Computed values

Crystal  Symmetry  System  Theory  Remark  Result
Cu7GaAl4  P-1  -  r2SCAN  -  V/N 12.7 Å^3/atom
PtRh2S4  I4_1/amd  Bi incorporated on the S sublattice (Bi(S)), sublattice concentration 1/16  HSE03  -  DOS within ~0.4 eV of E_F 0.365 states/eV per atom
Cd2HgO3 (11-20) surface  R-3m  6.8 Å thick layer  r2SCAN  -  electron affinity 4.41 eV
RuRh3Co5  Fmm2  -  r2SCAN  -  ρ_calc 10.37 g/cc; mean nearest-neighbor separation 2.555 angstrom; a 3.610 angstrom; length of lattice vector b 11.16 angstrom; length of lattice vector c 11.19 angstrom; average distance from Rh to its 12 nearest neighbors 2.618 angstrom
Pd3Al  I4/mcm  neutral Al vacancy, 32-atom cell  rev-vdW-DF2  -  DOS within ~0.4 eV of E_F 0.665 states/eV per atom
TiNi2Sn  Fm-3m  Hf incorporated on the Ti sublattice (Hf(Ti)), sublattice concentration 1/8  optPBE-vdW  -  ΔE_sub -0.15 eV
Sc8CS4  R-3m  Zr incorporated on the Sc sublattice (Zr(Sc)) (4-fold site), with 12.5% zirconium  r2SCAN  -  a 7.048 angstrom; length of lattice vector c 17.24 angstrom; average distance from the impurity site to the 4 nearest atoms 2.544 angstrom; change in average atomic volume -0.197 %
Pt2Co2SiGe  P4mm  Ga incorporated on the Si sublattice (Ga(Si)), sublattice concentration 1/4  mBEEF  doubtful: it includes the strain energy of another functional's geometry  ΔE_sub 0.20 eV
Ta2VFe (1 1 0) surface  P4/mmm  8.7 Å thick layer  MGGAC  -  magnetic moment per atom 0.49 μB per atom
D022 NbPd3  -  Ge incorporated on the Pd sublattice (Ge(Pd)) (site 1 of 2), with 16.7% germanium  SCAN  -  DOS within ~0.4 eV of E_F 0.585 states/eV per atom
ScTiNi4AlGa  Imm2  -  r2SCAN  -  E_form -0.56 eV per atom
GeSSe  Pccm  -  PET-MAD-S 1.6+D3(BJ) (machine-learned potential)  doubtful: it relaxed to a cell whose proportions differ from the given one's by over 8%  maximum zone-centre phonon frequency ω_max of the modelled cell 448.2 cm^-1
La3TaO7  P-1  Cl incorporated on the O sublattice (Cl(O)) (site 6 of 7), sublattice concentration 1/28  r2SCAN  -  net magnetic moment of the simulation cell (spin only) 1 Bohr magnetons; highest spin magnetic moment among all atomic sites 0.309 Bohr magnetons
Y3Zn2Ga  -  thin (110)-oriented layer, around 8 angstroms thick, outermost gallium swapped out for aluminum  r2SCAN  -  vacuum work function 3.76 eV
K2SrThS4  P2/m  neutral vacant K site (Va(K)) (site 2 of 2), pure-element reservoirs, 48-atom supercell  PBEsol  -  defect formation enthalpy ΔH_f 3.86 eV
K3H2F  Immm  -  r2SCAN+rVV10  -  reciprocal of the direction-averaged inverse hole effective mass 1.723 m_0
Sc4Bi4TeSe3  I4mm  -  HSE06  doubtful: it includes the strain energy of another functional's geometry  mixing energy relative to ScBiTe and ScBiSe in the P4/nmm structure 14.29 meV atom⁻¹
PtS2  P63mc  sheet, 2 layers  HSE06+D3(BJ)  -  calculated minimum direct band gap 2.268 eV
TiCu2Ge  P4/mmm  neutral vacant Cu site (Va(Cu)), pure-element reservoirs, 32-atom supercell  HSE06  doubtful: it includes the strain energy of another functional's geometry  defect formation enthalpy ΔH_f 0.99 eV
MoRhP (0 1 0) surface  Pnma  3.9 Å thick layer  PBEsol  -  surface formation energy 2.47 J/m²
Mo6SbAs  Pm-3  -  PBEsol  -  DOS within ~0.4 eV of E_F 0.691 states/eV per atom; Hill-averaged shear modulus G_H 99.77 GPa; VRH-averaged elastic modulus E 263.2 GPa; maximum zone-centre phonon frequency ω_max of the modelled cell 264.3 cm^-1; mixing energy relative to Mo3As and Mo3Sb in the Pm-3n structure 21.64 meV atom⁻¹; isotropic Poisson ratio (VRH) 0.319
MnCo3PtNi3  Pmm2  Ga incorporated on the Pt sublattice (Ga(Pt)), sublattice concentration 1/4  PET-OMat-S (machine-learned potential)  -  ΔE_sub -0.45 eV
SrCaCu2As2  P-3m1  -  PBEsol  -  DOS within ~0.2 eV of E_F 0.125 states/eV per atom; Hill-averaged shear modulus G_H 46.59 GPa; VRH-averaged elastic modulus E 113.8 GPa; elastic stiffness constant C11 166.3 GPa; elastic stiffness constant C12 44.09 GPa; elastic stiffness constant C13 34.91 GPa
Ba2CaAu (11-20) surface  R3m  6.7 Å thick layer  r2SCAN+SOC  doubtful: it includes the strain energy of another functional's geometry  surface formation energy 0.45 J/m²